Calculated properties

compound	system	method	remark	result
atomic Ru adsorbed on Ru/Si-terminated CsCl-type RuSi(110) precovered with 14.4 Ru per nm²	slab cell with a surface area of 0.97 nm²	rev-vdW-DF2	the surface itself rearranges; the program warned about an electronic state	shortest Ru(adsorbate)–Ru(surface) bond length 2.49 Å; shortest Ru–Si bond length between adsorbate and surface 2.87 Å
Ru(dmbd)(CO)3 adsorbed on Al-terminated RuAl(100) precovered with 22.3 Ru per nm²	1.61 nm² cell, dmbd: 2,3-dimethylbutadiene	rev-vdW-DF2	an adsorbed state may be short-lived; it may split as it lands; the search may have missed a lower arrangement of the layer	shortest Ru(adsorbate)–Ru(surface) bond length 2.75 Å; shortest C–Ru bond length between adsorbate and surface 2.00 Å; shortest H–Ru bond length between adsorbate and surface 1.98 Å; shortest O–Ru bond length between adsorbate and surface 2.28 Å; maximum C-C bond length within the adsorbate 1.52 Å; C-H bond length of the adsorbed species 1.15 Å
Ru(CH<sub>2</sub>CHCHCH<sub>2</sub>)(CO)<sub>3</sub> on the (0001) surface of ruthenium precovered with 1.9 CH<sub>2</sub>CHCHCH<sub>2</sub> species per nm²	slab cell with a surface area of 1.59 nm²	rev-vdW-DF2	a ligand is bound by another atom than usual	shortest Ru(adsorbate)–Ru(surface) bond length 2.55 Å; shortest C–Ru bond length between adsorbate and surface 1.93 Å; shortest H–Ru bond length between adsorbate and surface 1.99 Å; longest intra-adsorbate Ru-C bond length 2.38 Å; maximum C-C bond length within the adsorbate 1.46 Å; C-H bond length of the adsorbed species 1.14 Å